DFT results

## Cs<sub>5</sub>Sb<sub>2</sub>Br<sub>12</sub> (C2/m, #12)
r²SCAN+rVV10 results
magnetization M: 0.05 μ_B/atom

## GdPS<sub>4</sub> (I4<sub>1</sub>/acd, #142)
r²SCAN results
magnetization M: 0.00 μ_B/atom

## CrNpMoO<sub>6</sub> (P-31c, #163)
r²SCAN+U results
magnetization M: 0.78 μ_B/atom

## TlUTiTe5 (Pmma)
r²SCAN+rVV10 results
magnetization M: 0.00 μ_B/atom